First-principles data

LaAl3C3 (Pm-3n) was studied in DFT-r2SCAN, where its volume equals 13.3 Å³ per atom.
SrCl2·2H2O (C2/c) was studied in r2SCAN+rVV10, where its net moment equals 0.00 μB per atom.
hexagonal In1 Tm1 Zn1 (P6<sub>3</sub>mc, no. 186) was studied in DFT-r2SCAN, where its volume equals 21.7 Å³ per atom.
wurtzite BeTe (P63mc) was studied in DFT-r2SCAN, where its volume equals 22.6 Å³ per atom.
Within DFT-PBE, H3C–Si–CH2–Si–OCH3 dimers at +0.5% strain is found to have a strain and crowding energy of 0.93 eV per dimer and an ionisation energy of 3.46 eV.
orthorhombic La1 P1 Ru2 (Cmcm, no. 63) was studied in DFT-r2SCAN, where its density equals 8.47 g/cm³, its cohesive energy equals 5.80 eV/atom and its states at Fermi level equals 0.446 per eV per atom.
Within r2SCAN+D4, hexagonal Pt1 S1 Se1 (P6<sub>3</sub>mc, no. 186) is found to have a density of 8.19 g/cm³ and an energy above competing phases of 13 meV/atom.
RhPtGe (Pnma) was studied in DFT-r2SCAN, where its volume equals 14.6 Å³ per atom.
2H-tungsten diselenide was studied in DFT-HSE06, where its calculated band gap equals 1.50 eV. Experimentally, WSe2 (P63/mmc) has a band gap of 1.2 eV (2H, bulk, indirect).
Within RPBE, the (001) surface of UOs2Si2 (I4/mmm) is found to have an adsorption energy of H by RPBE of -0.05 eV, an adsorption energy of N by RPBE of -1.49 eV and an adsorption energy of H less that of N by RPBE of 1.44 eV.
Within DFT-r2SCAN, cubic Ge1 Ru1 (Pm-3m, no. 221) is found to have a density of 10.58 g/cm³, an energy above competing phases of 59 meV/atom, a cohesive energy of 5.29 eV/atom and a states at Fermi level of 0.20 per eV per atom.
Within DFT-r2SCAN, tetragonal Li<sub>2</sub>SiF<sub>6</sub> (lithium hexafluorosilicate) (P4<sub>2</sub>/mnm, no. 136) is found to have an energy of formation of -3.38 eV per atom. In the lab, Li2SiF6 (P321) shows a formation enthalpy of -704.4 kcal/mol (298 K).
trigonal S3 Sn2 Sr1 (P-3m1, no. 164) was studied in DFT-HSE06, where its calculated band gap equals 0.99 eV.
rhombohedral F6 K4 Pb1 (R-3c, no. 167) was studied in DFT-r2SCAN, where its net moment equals 0.00 μB per atom.
Within HSE with exact exchange tuned to Koopmans' condition for each design, an excess hole in bulk MgO is found to have a self-trapping energy of 0.338 eV, a hopping barrier of 0.0845 eV, an optical depth of 1.71 eV and an energy left once the hole has gone of 0.000 eV.
trigonal PtB (platinum monoboride) (P-3m1, no. 164) was studied in DFT-PBE, where its net moment equals 0.00 μB per atom.